## zinc oxide, (Ag(Zn) + N(O)) complex, charge +2, spin 1, about Cs symmetry, nucleus: Zn with 4 O at 1.92 to 2.11 Å, 2.89 Å from the atom with the most spin, mean of 2 alike
r2SCAN on HSE06 geometries results
quadrupole coupling constant of ⁶⁷Zn: 40.1 MHz
Voronoi spin population of the atom: 0.016 electrons

## β-gallium oxide [C2/m], (Zn(Ga) + H(i)) complex, charge +1, spin 1/2, on the Ga site with 4 O at a mean 1.84 Å, about C1 symmetry, nucleus: Zn with 4 O at 1.84 to 2.04 Å, part of the defect, 2.01 Å from the atom with the most spin
PBEsol on HSE06 geometries results
quadrupole coupling constant of ⁶⁷Zn: -32.3 MHz
Voronoi spin population of the atom: 0.015 electrons

## IGZO [P2/m], W(In) center, Ga and Zn ordered in rows, charge +1, spin 1, on the In site with 6 O at a mean 2.19 Å, about C2h symmetry, nucleus: Zn with 4 O at 1.96 to 2.04 Å, 3.55 Å from the atom with the most spin, mean of 4 alike
HSE06 results
remark: sensitive to the k-mesh
quadrupole coupling constant of ⁶⁷Zn: 7.93 MHz
nuclear quadrupole coupling asymmetry η: 0.35
Voronoi spin population of the atom: 0.002 electrons
atomic s spin population ρs (PAW sphere): 0.001 electrons
integrated p spin density inside the atomic PAW sphere: 0.001 electrons